First-principles data

When a neutral Si-on-Ge antisite (next to 4 Ge) in ordered Ge0.3Si0.7 (#160) (40-atom cell) is calculated with GGA-PBEsol, the mean outward shift of the defect site's first shell of neighbours is -0.037 Å and the largest shift of a host atom is 0.047 Å.

When a neutral Ga vacancy in InGaN2 (R3m) (28-atom cell) is calculated with r²SCAN, the mean outward shift of the defect site's first shell of neighbours is 0.318 Å and the largest shift of a host atom is 0.429 Å.